Computed values

crystal	space group	system	method	remark	result	expt.
scheelite-type lead tungstate	-	-	DFT-HSE06	-	calculated band gap 4.4 eV	band gap = 3.9 eV (scheelite)
Li13I17	Fmm2	-	r2SCAN, of the electrons alone, at long wavelengths	-	birefringence 0.252; refractive index 2.009	-
Rb3MgTiBr9	P-31m	-	DFT-r2SCAN	-	electronic permittivity by r2SCAN 3.39	-
Ba4Bi2Cd2O10(O2)	Cm	-	DFT-r2SCAN	-	net magnetic moment 0.0 μB/atom	-
Sc7Sb9S24	P1	-	r2SCANh	-	calculated band gap with spin-orbit coupling 1.97 eV; density 3.92 g/cm³; energy above competing phases 55 meV/atom	-
BaFe2Sb2	I4/mmm	double counting: fixed, bands: r2scan, kelvin: 600	r2SCAN+DMFT at 600 K with a fixed double counting, paramagnetic, with an assumed rate for phonons	-	resistivity at 600 K by DMFT 352 μΩ cm; Seebeck coefficient at 600 K by DMFT -22 μV/K	-
spinel Y2ZnS4	-	-	r2SCAN+rVV10 with independent particles and HSE06's gap, where absorption reaches 1 per μm	1.39 eV above the gap	photon energy at which absorption reaches 1 per μm 3.01 eV	-
Li3O2	P63/mmc	-	DFT-r2SCAN	-	bulk modulus 80 GPa	-
CuBe3GaO5	R3m	-	HSEsol	-	formation energy -2.3 eV/atom	-
SrCo2Al9	Cmc21	-	DFT-r2SCAN	-	plasma energy in r2SCAN 2.23 eV; resistivity at 300 K of a square wire 8 nm wide in r2SCAN 123.8 μΩ cm; phonon-limited resistivity at 77 K by Ziman's formula in r2SCAN 13.06 μΩ cm; Drude lifetime of the electrons at 300 K in r2SCAN 9.5 fs; rise of the phonon-limited resistivity with temperature at 300 K in r2SCAN 0.381 % per K; ratio of the highest to the lowest resistivity by direction in r2SCAN 1.28	-
Cs2RbInBiAs	Ima2	(011) surface	r2SCAN+rVV10	may be polar	surface energy 0.3 J/m2	-
Ba3Al6Si2O16	C2	temperature: 300	DFT-HSE06	-	lattice thermal conductivity in its best direction at 300 K by the Boltzmann equation in HSE06 2.39 W/(m K); mean lattice thermal conductivity with one isotope of each element at 300 K by the Boltzmann equation in HSE06 1.78 W/(m K); share of the heat-carrying phonons' scattering that is by four-phonon collisions at 300 K by the Boltzmann equation in HSE06 16.5 %; free path beyond which half of the heat is carried at 300 K by the Boltzmann equation in HSE06 1.9 nm; lattice thermal conductivity along a at 300 K by the Boltzmann equation in HSE06 2.30 W/(m K); lattice thermal conductivity along b at 300 K by the Boltzmann equation in HSE06 1.50 W/(m K)	-
monoclinic hafnium molybdate	C2/c	-	DFT-r2SCAN	-	lattice thermal conductivity along a at 300 K by the Boltzmann equation in r2SCAN 2.44 W/(m K); lattice thermal conductivity along b at 300 K by the Boltzmann equation in r2SCAN 1.95 W/(m K); lattice thermal conductivity along c at 300 K by the Boltzmann equation in r2SCAN 2.61 W/(m K); free path beyond which half of the heat is carried at 300 K by the Boltzmann equation in r2SCAN 13.1 nm; mean lattice thermal conductivity with one isotope of each element at 300 K by the Boltzmann equation in r2SCAN 2.45 W/(m K); share of the heat-carrying phonons' scattering that is by four-phonon collisions at 300 K by the Boltzmann equation in r2SCAN 19.3 %	-
Zr4B6S	P-6m2	-	DFT-r2SCAN	-	volume 12 Å³/atom	-
rhombohedral LaAlO3	R-3c	-	DFT-r2SCAN	-	density 6.51 g/cm³; energy above competing phases -69 meV/atom; cohesive energy 6.83 eV/atom	density = 6.51 g/cm³ (pseudocubic perovskite, single crystal, 298 K)
Li3Pd2CuH9	P4/mmm	-	DFT-r2SCAN	-	bulk modulus 87 GPa	-